First-principles data

Formula; Case; Theory; Remark; Result
α-cristobalite SiO2(101) with 4.9 single silanols per nm²; "reaction O-InMe2* + tBuOH → O-InMe(OtBu)* + CH4 (co-reactant's ligand exchange; following O-H* + InMe3 → O-InMe2* + CH4; the grafted In is bonded to one O and one OH of the surface), 1.63 nm² cell"; r2SCAN+rVV10; -; "slab HOMO energy vs. vacuum after reaction (any gas-phase product removed) -6.38 eV; slab LUMO energy relative to vacuum after the reaction step (any gaseous product removed) -1.36 eV; difference in surface-normal dipole per cell, reacted surface without any gaseous product minus the step's starting surface (positive towards the vacuum) 0.24 e Å"
a-Si₃N₄ with 4.3 NH₂/nm² and 4.3 NH/nm²; etch step (*N)3SiF + HF(g) → (*N)2SiF2 + *NH (HF breaking the Si-N back bond, with a neighbouring group of the surface as the proton's relay), at the Si that starts bonded to F at 1.60, N at 1.73, N at 1.76 and N at 1.78 Å, whose 1.78 Å bond breaks, 1.16 nm² cell; r2SCAN+rVV10; "one patch of a glass that a learned potential made; one site of one small amorphous model; the surface is metastable, as it has a lower form"; "energy of the highest occupied state of the initial slab, referenced to vacuum -4.91 eV; slab LUMO energy vs. vacuum before the reaction step -1.03 eV"